DFT results

formula	symmetry	system	functional	remark	result
AlCl3 on the CH3CH(CH3)O-modified Al3Ti(110) slab (aluminum termination, initial CH3CH(CH3)O surface density 3.6 per nm²)	-	in-plane cell area 1.4 nm²	rev-vdW-DF2	the layer rearranges into a higher form than its reference, and a lower one may exist; an adsorbed state may be short-lived	shortest Al–Ti bond length between adsorbate and surface 2.69 Å; nearest-neighbor distance from adsorbate Al to surface Al 2.85 Å; shortest Cl–Al bond length between adsorbate and surface 2.43 Å; longest Al–Cl bond in the adsorbed species 2.38 Å
the reactant complex of the gas-phase oxidative addition Mo(C6H6)(CO)2 + SiH2Cl2 → MoH(SiHCl2)(C6H6)(CO)2	-	singlet	PW6B95-D3(BJ)//ωB97X-D3(BJ)	not checked against measurements	ΔH(298 K) relative to separated reactants -75.9 kJ mol⁻¹
amorphous In-Ga-Zn oxide (In:Ga:Zn = 2:3:1)	-	In atom (bonded to 6 O; to 5 O without the defect; 2.66 Å from the defect) at interstitial H (charge +1; as a hydroxyl; nearest metals Ga at 2.6 Å, In at 2.7 Å, In at 2.7 Å, Zn at 3.2 Å and Ga at 3.2 Å)	LAK on r2SCAN geometries	such values missed their lab check, which had only other elements; a learned potential made the glass; includes a lasting rearrangement of the glass	¹¹⁵In quadrupolar coupling constant C_Q -277 MHz
non-crystalline In–Ga–Zn oxide with [In]:[Ga]:[Zn] = 1:2:1	-	O atom (bonded to 2 In and 2 Zn; 3.66 Å from the defect) at an O vacancy (charge +2; the missing O was bonded to 2 Ga and 1 Zn; nearest metals Zn at 2.1 Å, Ga at 2.3 Å, Ga at 2.9 Å, Ga at 3.0 Å and Zn at 3.7 Å)	HSE06 on r2SCAN geometries	such values missed their lab check; a learned potential made the glass	¹⁷O QCC (C_Q) -4.22 MHz
monoclinic hafnia	-	substitutional Be on the Hf site (BeHf), charge 0, atom: Be with 3 O at 1.54 to 1.62 Å and 1 Hf at 2.78 Å, part of the defect	HSE06 ΔSCF on r2SCAN geometries	such values missed their lab check, which had only other elements; metastable, as the same atoms form a lower defect	Be 1s XPS chemical shift vs. Be on the Hf site (q = -2) 0.90 eV
Pt(111)/w-Al0.67Sc0.33N(0001)/Pt(111) capacitor in short circuit	-	8 cation planes thick, ordered alloy with zigzag chains of the rarer cation, fcc Pt strained to fit the film, abrupt single-domain model, with Ru in place of the metal of the electrode's first plane at its top interface, at the bottom electrode	PBEsol on r2SCAN+rVV10 geometries	the same calculation in r2SCAN+rVV10 missed its lab check; an electrode reconstructed; includes any change in the interface's bonding	change in the interfacial barrier EC − EF on ferroelectric switching (P away from minus toward the electrode) -0.40 eV
beta-Si3N4(0001) covered with 6.0 NH2 and 6.0 NH per square nanometre, then with 0.7 HF per square nanometre added	-	recoil ejection of SiF(NH2) from the surface, single trajectory, 13.35 eV kick to the whole SiF(NH2) group along the outward normal (2 Si-N surface bonds, Si 1.57 Å below the topmost atom), 1.50 nm² cell at 0 K, fragment taken as the kicked atoms with the ligands they carried, less any lost on the way	r2SCAN molecular dynamics	may be off, as the trajectory didn't conserve energy well	decelerating force on the departing fragment at 8.34 fs 6.83 eV/Å; decelerating force on the departing fragment at 17.97 fs 7.39 eV/Å; decelerating force on the departing fragment at 30.47 fs 6.70 eV/Å; decelerating force on the departing fragment at 49.58 fs 2.46 eV/Å; decelerating force on the departing fragment at 79.58 fs 0.53 eV/Å; decelerating force on the departing fragment at 126.02 fs 1.93 eV/Å
carbon	Fd-3m	substitutional Ru (RuC), charge -1, spin 1/2, about C3v symmetry, nucleus: Ru with 12 C at 1.81 to 2.58 Å, part of the defect and with the most spin	HSE06	transition-metal guests' couplings missed their lab check; the orbital term is left out, and may be large	¹⁰¹Ru isotropic hyperfine constant -9.24 MHz; ¹⁰¹Ru anisotropic hyperfine constant b (A∥ = a + 2b) -50.9 MHz
a free-standing (-111) film of 6 cation layers cut from monoclinic (P21/c) Hf0.5Zr0.5O2	-	Hf and Zr in alternate planes, bare, doped with 1 N for O and 1 F for O per 44 Å² cell, dopants in the middle layers	one-shot HSE06 on r2SCAN+rVV10 orbitals and geometries	not checked against measurements; the k-mesh can miss a band edge	ionisation energy on the higher-vacuum-level side 7.63 eV; ionization energy (IE) on the side with the lower vacuum energy 7.50 eV; electron affinity (E_vac − EC), higher-E_vac face 2.51 eV; electron affinity relative to the lower of the film's two vacuum levels 2.38 eV; calculated band-gap energy (counting any surface states) 5.12 eV
(Sr, Hf) co-substituted perovskite BaTiO3 (4 Sr on Ba sites and 4 Hf on Ti sites per 8 formula units)	-	single quasirandom supercell with P1 symmetry at zero stress	r2SCAN+rVV10	not checked against measurements	mean Ba–X distance (X = bonded atom) 2.859 Å; shortest bond distance involving barium 2.670 Å; CN_eff(Ba) 11.4; maximum displacement of barium atoms from their ideal sites 0.06 Å; mean Sr–X distance (X = bonded atom) 2.789 Å; shortest bond distance involving strontium 2.615 Å
silicon	Fd-3m	Zn interstitial at the vacancy-type Frank partial, Burgers vector 1/3⟨111⟩, line along ⟨110⟩, fault plane (111), core structure: 5/7 ring, with every atom fourfold, one defect per 15.4 Å of line	r2SCAN	-	nearest-neighbor distance of Zn at the dislocation core, charge state 0 2.35 Å; Loewdin partial charge of the zinc atom at the dislocation core, for overall defect charge 0 1.18 e; core-centre distance of the minimum-energy site, charge 0 2.2 Å; excess Voronoi volume, in the undecorated dislocation core, of the lowest-energy site for defect charge 0 3.7 %
zincblende gallium(III) arsenide	F-43m	substitutional Be on the Ga site (BeGa), q = -1	PBEsol (partly with r2SCAN force constants) + T-matrix	not checked against measurements; the defect's scattering is probably a little low; a charged defect's resonance can depend on the cell's size	lowest resonance frequency in phonon scattering from the phase shifts, including broad resonances 3.3 THz
hydrogen-free a-SiOC containing 9 at.% carbon (Si42C10O64 cell)	-	reaction Si-C + CH3OH → Si-OCH3 + H-C of one molecule with one Si-C bond, at one 1.94 Å Si–C bond selected for a low transition-state energy, attacked Si coordinated by 3 O and 1 C, leaving C by 4 Si at 106°, 110° and 114° to that bond	r2SCAN+rVV10	the glass is a bond-switching model	ΔZPE of the pre-reaction complex (vs. free molecule + bare glass) 0.07 eV; zero-point energy (ZPE) contribution to the transition state energy, referenced to the isolated molecule and the empty glass 0.07 eV; ZPE correction to the reaction energy (from the gas-phase molecule and pristine glass) 0.09 eV
the aqueous oxidation of the Ge-Ge bond of Ge(OH)F2-GeH3 (a cluster model of germanium) by peracetic acid	-	3 further explicit waters, etchant at 1 mol/L, multistep oxidation	LC-ωPBE-D3(BJ)/SMD//B3LYP-D4	this method missed its lab check; no saddle was found, so a constrained structure stands in for it	free energy ΔG at 25 °C of the first activated complex, in which Ge-O forms as Ge-Ge breaks, taking the separated reactants as zero 35.2 kJ mol⁻¹
Zn4SeS3	P-43m	substitutional C on the S site (CS), alloy with an ordered atomic arrangement	r2SCAN	this charge state isn't settled	minimum C–S interatomic distance in charge state +2 1.72 Å; displacement of C from the lattice site in charge state +2 1.20 Å
the aqueous equilibrium [As(C3H3O4)(OH)2] ⇌ [As(C3H2O4)(OH)2]⁻ + H⁺	-	ligand, in any protonation state: malonate	r2SCAN-D4/SMD//B3LYP-D4 with no outer waters and a literature proton hydration energy	the same calculation in ωB97M-V/SMD missed its lab check; the method's mean absolute error on like measurements is 4.0 log units	pKa value at 25 °C 6.6